TaNi (space group P4/nmm), with the lattice vectors of TaPd / r2SCAN / ρλ figure of merit for basal-plane transport: 9.991 10⁻¹⁶ Ω m² / ρλ figure of merit for c-axis transport: 19.01 10⁻¹⁶ Ω m²
NbRu<sub>2</sub>RhAl<sub>2</sub> (space group P4mm) / PBEsol / ρλ figure of merit for basal-plane transport: 11.01 10⁻¹⁶ Ω m² / ρλ figure of merit for c-axis transport: 33.98 10⁻¹⁶ Ω m² / Hill-averaged Poisson ratio: 0.318 / longitudinal acoustic velocity (polycrystalline average): 6.171 km s⁻¹ / polycrystalline transverse sound velocity: 3.190 km s⁻¹ / Θ<sub>D</sub> (elastic): 440.9 K